First-principles data

| Crystal | System | Functional | Remark | Stable charge with the Fermi level at the VBM of amorphous Si3N4 [e] | Stable charge with the Fermi level at the CBM of amorphous Si3N4 [e] |
|---|---|---|---|---|---|
| O interstitial defect near the interface between SiO2 and the underlying Si3N4 | 3.0 Å inside a-SiO2 from interface 1, Si coordination number 2 (q = 0) and 2 (q = -2) | r²SCAN | one site in one model; shallow levels aren't counted; the defect moves or rebonds away from this site; its depth differs with its charge | 0.00 | -2 |